B–O bond cleavage in B(OH)F-OSi(OH)3 (a borosilicate glass cluster model) by HF in aqueous solution, 3 extra explicit H2O, [etchant] = 1 M, associative pathway | DLPNO-CCSD(T)/CBS//B3LYP-D4 plus ωB97M-V/SMD solvation (remark: this method missed its lab check) | G(reactant complex) − G(separated reactants) at 25 °C: 29.0 kJ mol⁻¹ | ΔG at 25 °C from the separated reactants to the first transition state (B–F bond formation with hydrogen transfer): 43.1 kJ mol⁻¹ | free-energy difference at 25 °C (first intermediate, an adduct, minus separated reactants): -2.1 kJ mol⁻¹ | ΔG of the second intermediate vs. separated reactants (adduct, 25 °C): 13.6 kJ mol⁻¹ | Gibbs energy ΔG of the B–O bond-breaking transition state TS3 at 25 °C referenced to infinitely separated reactants: 27.7 kJ mol⁻¹ | ΔG(separated reactants → product complex) at 25 °C: 10.1 kJ mol⁻¹
P-doped 4H-SiC (P6₃mc, 1.56% of C sites substituted, 7.6×10²⁰ cm⁻³), periodic array of neutral dopants, site beside 4 Si (hexagonal), at the undoped r2SCAN lattice, site symmetry 3m | r2SCAN (remark: not checked against measurements; another form is close in energy, and other methods may prefer it) | average P nearest-neighbor distance: 2.146 Å | minimum nearest-neighbor bond length d_min of P: 2.143 Å | maximum nearest-neighbour distance of P: 2.155 Å | P offset from the regular lattice position: 0.00 Å | average first-shell distance around the replaced atom in the undoped lattice: 1.886 Å | average relative change in lattice parameter for an unconstrained cell: 0.313 %